Within PBEsol+DMFT, Sb substituting for Al in Cu2Sb-type MnAlGe (space group P4/nmm) (1 in 8) is found to have a maximum long-time d-shell magnetic moment in the paramagnetic phase of 2.383 Bohr magnetons and a max. instantaneous d moment of 2.862 Bohr magnetons.